compound; symmetry; theory; C_abs/V of a small sphere in water (400–700 nm) [μm²/μm³]; C_abs/V of a small sphere in water (700–1350 nm) [μm²/μm³]
cubic ScAuZn₂ intermetallic; F4̄3m; DFT-r2SCAN; 18; 4.3